First-principles data

## SbInSeTe2 (space group R3m), sheet, 2-layer
PBE+D3(BJ) results
remark: doubtful
electron affinity (EA): 4.2 eV

## L12 MgAg3 (space group Pm-3m), (111) surface plane, 7.1 Å thick film
LDA results
E_vac − E_F: 4.6 eV

## B2 FeRh (space group Pm-3m), (110) surface plane, 4.2 Å thick film
PET-OMat-S (machine-learned potential) results
surface energy per unit area: 1.9 J m-2

## In2AlN3 (space group Cmc21), (100) surface, 5.1 Å film
PW91 results
remark: doubtful: it includes the strain energy of another functional's geometry
surface energy per unit area: 1.6 J m-2

## Te-I, (10-11) surface plane, 14.8 Å thick film
PBE results
remark: doubtful: it includes the strain energy of another functional's geometry
surface energy per unit area: 0.2 J m-2

## Ta2O5 (space group Cmmm), (010) surface plane, 19.7 Å thick film
PBE0@PBE results
ionization potential: 7.2 eV

## Al3Sb2P (space group I-4m2), (100) surface, 6.4 Å film
PBE results
mean nearest-neighbour (NN) spacing: 2.533 Å
film thickness (nucleus to nucleus): 4.925 Å
min. internuclear distance: 2.374 Å

## rock-salt ZrN (space group Fm-3m), O substituting for N, 1 in 16
PBE results
a: 4.587 Å
mean dopant-site bond length (CN = 6): 2.385 Å
relative change in mean atomic volume: 0.185 %